First-principles data

With r²SCAN, we obtain for Zr4Ru3Zn (Pmmm) a reflectance (450 nm) of 49 %, a reflectance (550 nm) of 53 %, a reflectance (633 nm) of 58 % and a reflectance (650 nm) of 59 %.

Calculations on Ti$_{4}$GeC$_{3}$ (P6$_{3}$/mmc) with r²SCAN yield a reflectance (450 nm) of 47 %, a reflectance (550 nm) of 51 %, a reflectance (633 nm) of 55 % and a reflectance (650 nm) of 54 %.

With r²SCAN, we obtain for Ti$_{5}$Sn$_{2}$As$_{2}$ (Cmce) a reflectance (450 nm) of 44 %, a reflectance (550 nm) of 46 %, a reflectance (633 nm) of 47 % and a reflectance (650 nm) of 48 %.

Calculations on Mg$_{8}$Pt (I4/mmm) with r²SCAN yield a reflectance (450 nm) of 82 %, a reflectance (550 nm) of 82 %, a reflectance (633 nm) of 80 % and a reflectance (650 nm) of 79 %.

With r²SCAN, we obtain for V$_{3}$Cr$_{3}$Mn$_{2}$ (Pmmm) a reflectance (450 nm) of 54 %, a reflectance (550 nm) of 52 %, a reflectance (633 nm) of 51 % and a reflectance (650 nm) of 51 %.

With r²SCAN, we obtain for Tb2FeSi2 (C2/m) a reflectance (450 nm) of 43 %, a reflectance (550 nm) of 46 %, a reflectance (633 nm) of 48 % and a reflectance (650 nm) of 49 %.

Calculations on LaMg$_{8}$Ni$_{4}$ (I4/mmm) with r²SCAN yield a reflectance (450 nm) of 64 %, a reflectance (550 nm) of 57 %, a reflectance (633 nm) of 56 % and a reflectance (650 nm) of 57 %.

With r²SCAN, we obtain for BaAgIn2Ge (I4mm) a reflectance (450 nm) of 60 %, a reflectance (550 nm) of 61 %, a reflectance (633 nm) of 59 % and a reflectance (650 nm) of 58 %.

With r²SCAN, we obtain for Ca$_{4}$RhIn (C2/c) a reflectance (450 nm) of 47 %, a reflectance (550 nm) of 55 %, a reflectance (633 nm) of 61 % and a reflectance (650 nm) of 62 %.

Calculations on Ge$_{2}$AsTe$_{3}$ (Immm) with r2SCAN+rVV10 yield a reflectance (450 nm) of 85 %, a reflectance (550 nm) of 84 %, a reflectance (633 nm) of 84 % and a reflectance (650 nm) of 83 %.

With r2SCAN+rVV10, we obtain for SrSb (P6$_{3}$/mmc) a reflectance (450 nm) of 41 %, a reflectance (550 nm) of 40 %, a reflectance (633 nm) of 32 % and a reflectance (650 nm) of 33 %.

With r²SCAN, we obtain for BaPt$_{4}$Au$_{8}$ (I4/mmm) a reflectance (450 nm) of 47 %, a reflectance (550 nm) of 50 %, a reflectance (633 nm) of 55 % and a reflectance (650 nm) of 56 %.

Calculations on TlLaO (P4/nmm) with r²SCAN yield a reflectance (450 nm) of 57 %, a reflectance (550 nm) of 61 %, a reflectance (633 nm) of 57 % and a reflectance (650 nm) of 56 %.

With r²SCAN, we obtain for CaAg$_{2}$Ga$_{4}$ (C2/m) a reflectance (450 nm) of 66 %, a reflectance (550 nm) of 67 %, a reflectance (633 nm) of 66 % and a reflectance (650 nm) of 67 %.

Calculations on ZrNbC$_{2}$ (R$\bar{3}$m) with r²SCAN yield a reflectance (450 nm) of 40 %, a reflectance (550 nm) of 31 %, a reflectance (633 nm) of 28 % and a reflectance (650 nm) of 28 %.

Calculations on Sc$_{3}$Ag$_{2}$Al (Cmmm) with r²SCAN yield a reflectance (450 nm) of 44 %, a reflectance (550 nm) of 48 %, a reflectance (633 nm) of 52 % and a reflectance (650 nm) of 53 %.

With r²SCAN, we obtain for Ce$_{6}$Mg$_{23}$Sb (Fm$\bar{3}$m) a reflectance (450 nm) of 59 %, a reflectance (550 nm) of 59 %, a reflectance (633 nm) of 59 % and a reflectance (650 nm) of 59 %.

With r²SCAN, we obtain for Ba$_{2}$Au$_{4}$Sn$_{3}$Bi (P$\bar{4}$m2) a reflectance (450 nm) of 50 %, a reflectance (550 nm) of 52 %, a reflectance (633 nm) of 53 % and a reflectance (650 nm) of 54 %.

With r²SCAN, we obtain for La$_{3}$NiSn$_{3}$Ge$_{2}$ (P$\bar{6}$2m) a reflectance (450 nm) of 55 %, a reflectance (550 nm) of 53 %, a reflectance (633 nm) of 57 % and a reflectance (650 nm) of 56 %.

Calculations on AgZr$_{4}$S$_{8}$ (F$\bar{4}$3m) with r²SCAN yield a reflectance (450 nm) of 35 %, a reflectance (550 nm) of 32 %, a reflectance (633 nm) of 27 % and a reflectance (650 nm) of 27 %.

With r²SCAN, we obtain for HfZrSi$_{2}$ (P2$_{1}$/m) a reflectance (450 nm) of 44 %, a reflectance (550 nm) of 48 %, a reflectance (633 nm) of 53 % and a reflectance (650 nm) of 53 %.

With r²SCAN, we obtain for Y$_{6}$Ru$_{2}$Ga (Immm) a reflectance (450 nm) of 57 %, a reflectance (550 nm) of 55 %, a reflectance (633 nm) of 56 % and a reflectance (650 nm) of 57 %.

With r²SCAN, we obtain for W3Mo (P2/m) a reflectance (450 nm) of 53 %, a reflectance (550 nm) of 57 %, a reflectance (633 nm) of 56 % and a reflectance (650 nm) of 56 %.

Calculations on Sr$_{2}$YbS$_{3}$ (P$\bar{3}$m1) with r2SCAN+rVV10 yield a reflectance (450 nm) of 15 %, a reflectance (550 nm) of 13 %, a reflectance (633 nm) of 13 % and a reflectance (650 nm) of 14 %.

With r²SCAN, we obtain for VCo$_{2}$Ir (P4/mmm) a reflectance (450 nm) of 67 %, a reflectance (550 nm) of 69 %, a reflectance (633 nm) of 67 % and a reflectance (650 nm) of 67 %.

Calculations on Ag$_{2}$F$_{5}$ (C2/c) with r²SCAN yield a reflectance (450 nm) of 26 %, a reflectance (550 nm) of 29 %, a reflectance (633 nm) of 34 % and a reflectance (650 nm) of 35 %.

With r²SCAN, we obtain for WRh$_{2}$Pt$_{4}$ (C2/m) a reflectance (450 nm) of 70 %, a reflectance (550 nm) of 70 %, a reflectance (633 nm) of 69 % and a reflectance (650 nm) of 69 %.

With r²SCAN, we obtain for Mg5Pd (Cmmm) a reflectance (450 nm) of 79 %, a reflectance (550 nm) of 79 %, a reflectance (633 nm) of 76 % and a reflectance (650 nm) of 74 %.

With r²SCAN, we obtain for Y$_{3}$RhPt$_{2}$Sn$_{3}$ (P$\bar{6}$2m) a reflectance (450 nm) of 44 %, a reflectance (550 nm) of 47 %, a reflectance (633 nm) of 48 % and a reflectance (650 nm) of 49 %.

With r²SCAN, we obtain for Sr$_{3}$Pt$_{2}$P$_{4}$ (C2/m) a reflectance (450 nm) of 38 %, a reflectance (550 nm) of 35 %, a reflectance (633 nm) of 33 % and a reflectance (650 nm) of 33 %.

With r²SCAN, we obtain for Ti$_{2}$NiP (P2$_{1}$/m) a reflectance (450 nm) of 50 %, a reflectance (550 nm) of 49 %, a reflectance (633 nm) of 48 % and a reflectance (650 nm) of 48 %.

With r²SCAN, we obtain for Rh$_{2}$Ga (Pnma) a reflectance (450 nm) of 59 %, a reflectance (550 nm) of 67 %, a reflectance (633 nm) of 67 % and a reflectance (650 nm) of 67 %.